Calculated properties

crystal & space group & functional & result \\
\hline
ferrous metasilicate & Pbca & r²SCAN+U & n(Fe 3d) per atom summed over filled states 6.2; occupied Fe 3d band center relative to the valence band maximum -3.53 eV; n(Si 3p) per atom summed over filled states 0.9; occupied Si 3p band center relative to the valence band maximum -6.74 eV; n(O 2p) per atom summed over filled states 5.2; occupied O 2p band center relative to the valence band maximum -5.02 eV \\
mercurous tungstate & C2/c & r2SCAN & volume per atom 16.4 Å³/atom \\
V5WMo6 & Immm & r2SCAN & B$_{0}$ 249 GPa \\
Cu1 Nb1 O3 & P-1 & r²SCAN + spin-orbit coupling & valence-band spin splitting 0.00 meV; valence-band spin-splitting coefficient α 0.00 eV Å; conduction-electron spin splitting 0.00 meV; coefficient α of the linear-in-k spin splitting in the conduction band 0.00 eV Å \\
O5 Sr2 W1 & Cmcm & r2SCAN & n(W 5d) per atom summed over filled states 3.0; occupied W 5d band center relative to the valence band maximum -3.83 eV; n(O 2p) per atom summed over filled states 5.0; occupied O 2p band center relative to the valence band maximum -1.84 eV \\
lithium uranyl phosphate & P-1 & r2SCAN & n(U 6d) per atom summed over filled states 1.7; occupied U 6d band center relative to the valence band maximum -3.45 eV; n(U 5f) per atom summed over filled states 2.6; occupied U 5f band center relative to the valence band maximum -1.82 eV; n(P 3p) per atom summed over filled states 1.0; occupied P 3p band center relative to the valence band maximum -4.97 eV \\
La1 Ni2 Pt1 & R-3m & r2SCAN & mean Ni spin moment together with the spin it induces in its surroundings 0.22 Bohr magnetons \\
O8 Ti3 Zn2 & P6$_{3}$mc & r2SCAN & basal-plane hole effective mass 5.3 m₀; m*$_{h}$,∥c 3.8 m₀ \\
Ag1 Cr2 S4 & Fd-3m & r2SCAN & magnetization M 0.73 μ_B/atom \\
AcBiPa2O8 & Pmmm & HSE06 & calculated smallest direct band-gap energy E$_{g}$,dir 3.38 eV; calculated E$_{g}$^SOC 3.13 eV; calculated direct gap E$_{g}$,dir with spin-orbit coupling included 3.31 eV \\
Ga2 In2 Sr3 & C2/m & r2SCAN & n(In 5s) per atom summed over filled states 1.4; band center ε_5s − E$_{F}$ of occupied In states -5.17 eV; n(In 5p) per atom summed over filled states 2.7; band center ε_5p − E$_{F}$ of occupied In states -1.36 eV; n(Ga 4s) per atom summed over filled states 1.2; band center ε_4s − E$_{F}$ of occupied Ga states -6.41 eV \\
Au1 Fe1 Mn2 N1 & P4/mmm & r2SCAN & plasma energy ħω_p 3.35 eV; root-mean-square Fermi velocity 4.18 ×10⁵ m/s; ρ·λ 20.6 ×10⁻¹⁶ Ω m²; ħω_p,min 3.22 eV; plasma frequency along the direction where it is highest 3.42 eV; resistivity–mean free path product along the best axis 19.6 ×10⁻¹⁶ Ω m² \\
Ba1 Ge6 & Cmcm & r2SCAN & average partial charge on barium by Bader partitioning 1.31 e; average partial charge on germanium by Bader partitioning -0.22 e \\
Sc4NbZn5 & P4/mmm & r2SCAN & ⟨ε$_{2}$^inter⟩ (800–2500 nm) 19 \\
NiIr2 & Cm & r2SCAN & calculated VBM–CBM gap 0.00 eV \\
O6 Th1 V2 & C2/m & r²SCAN+U & abs(m$_{spin}$) on V (SOC) 0.81 Bohr magnetons; total spin moment M$_{spin}$ with spin–orbit coupling (SOC) 2.00 μB per formula unit \\